C₂H₄/C54-TiSi₂(001), clean surface, not dissociated, surface concentration 0.64E14 cm-2; optB88-vdW (remark: the thin slab distorts; the surface is metastable, as it has a lower form); shortest bond from adsorbate C to surface Si 1.97 Å
EtCOOH adsorbed on W(110), with half a layer of O in threefold hollows (2×1), coverage 0.88 per nm², intact; r²SCAN+rVV10 (remark: not checked against measurements); adsorption energy (negative if bound) -1.39 eV
Si, Sb_Si–Siᵢ center, charge 0, spin 1/2, about Cs symmetry, nucleus: Si with 4 Si at 2.33 to 2.36 Å, 5.25 Å from the atom with the most spin, mean of 2 alike; PBEsol on HSE06 geometries; net spin on the atom (in its Voronoi cell) 0.013 electrons
reaction between the adsorbates Ti(N(CH₃)₂)2Cl₂ and AlI₂ that leaves Ti(N(CH₃)₂)2Cl and AlClI₂ bound to the aluminum-terminated (110) face of Al₃Ti; optB88-vdW//rev-vdW-DF2 (remark: this method puts whole depositions too far uphill); reaction energy (each species adsorbed separately) 0.04 eV
amorphous indium gallium zinc oxide with an atomic ratio of In:Ga:Zn = 1:4:1, O atom (bonded to 3 Ga; 3.88 Å from the defect) (the lower in coupling of 2 such) at interstitial H (charge +1; as a hydroxyl; nearest metals In at 2.4 Å, Ga at 2.5 Å, Ga at 2.6 Å, Ga at 2.8 Å and Ga at 3.0 Å); r2SCAN meta-GGA (remark: such values missed their lab check; a learned potential made the glass); quadrupole coupling C_Q of ¹⁷O 4.94 MHz; field-gradient asymmetry η 0.19
C at the asymmetric 35.4° grain boundary (1 -4 1)/(-11 -4 5) (Σ27) in L12 Al3Sc, lowest arrangement found, 1.88 solute atoms per nm²; r2SCAN meta-GGA; shortest C-Al distance 1.99 Å; mean Voronoi volume of the C solute atoms 10.6 Å³
ZrI₂ (zirconium iodide) (Pmn2₁); RPBE//rev-vdW-DF2 (remark: not checked against measurements); harmonic free energy of formation at 200 °C (from solid Zr and I2 gas at 1 bar) -0.552 eV/atom; harmonic free energy of formation at 300 °C (from solid Zr and I2 gas at 1 bar) -0.494 eV/atom; harmonic free energy of formation at 400 °C (from solid Zr and I2 gas at 1 bar) -0.436 eV/atom
Ru(PF₃)₄* → Ru(PF₃)₃* + PF₃* on Ru(0001); optB88-vdW//rev-vdW-DF2 (remark: this method puts whole depositions too far uphill); reaction energy (each species adsorbed separately) -1.29 eV
cubic diamond (C), Niᵢ migration, path: the lowest for long-range travel, charge 0; r2SCAN meta-GGA (remark: this method missed its lab check); migration barrier at a hydrostatic volume change of -1.5% 0.352 eV; migration barrier at a hydrostatic volume change of +1.5% 0.481 eV; migration barrier at -2% biaxial strain in the (001) plane in the most favourable orientation 0.252 eV; migration barrier at +2% biaxial strain in the (001) plane in the most favourable orientation 0.556 eV; migration barrier at -1% strain under uniaxial stress along [110] in the most favourable orientation 0.318 eV; migration barrier at +1% strain under uniaxial stress along [110] in the most favourable orientation 0.381 eV
gas-phase dissociative electron attachment e⁻ + RuEt(CO)2 → Ru(CO)2 + C2H5⁻; B2GP-PLYP-D3(BJ)//ωB97X-D3(BJ) (remark: not checked against measurements); thermochemical threshold energy at 0 K 2.72 eV
the reaction MoCp(CO)2(NO)* → Mo(cyclo[CCHCHCHCH])(CO)2(NO)* + H* on Mo(110) precovered with 11.4 H per nm², 1.75 nm² cell; rev-vdW-DF2 (remark: this method missed its lab check on clean surfaces' barriers; an adsorbed state may be short-lived; the barrier may be too high, as the path starts above the reactants' lowest state); activation barrier from the adsorbed reactant 1.86 eV
fluorinated α-Al2O3(0001), with 15.3 F per nm², ligand transfer F* + AlCl3 → Cl* + AlFCl2, which hands Cl to a top Al atom (originally bonded to 3 O and 3 F), 1.37 nm² cell; rev-vdW-DF2//r²SCAN+rVV10 (remark: not checked against measurements); adsorption energy before reaction (negative if bound) -0.31 eV; reaction energy (from the separated reactants to the separated products, in the surface's lowest form found) 0.86 eV